Task: estimate the PBE0-D3(BJ) result for gaseous La(NEt2)3.
Answer: shortest La-N distance (centre to ligand) 2.286 Å, longest La-N distance (centre to ligand) 2.306 Å, intrinsic atomic orbital charge on the central La 1.05 e and Bader charge on the central La 2.00 e

Q: What does ωB97X-D3(BJ) give for gaseous LaH(NHMe)2⁺ (doublet, rearranged, cation of: hydridobis(methylamido)lanthanum)?
A: The shortest La-N distance is 2.190 Å.